{"formula": "cobalt zirconium tantalum nitride (Co2Zr2TaN5)", "sg": "P1, no. 1", "xc": "r2SCAN+rVV10", "magnetic moment per atom [Bohr magnetons per atom]": 0.00}
{"formula": "RbFeSiO4", "sg": "P2_1/c, no. 14", "xc": "r2SCAN+U", "magnetic moment per atom [Bohr magnetons per atom]": 0.00}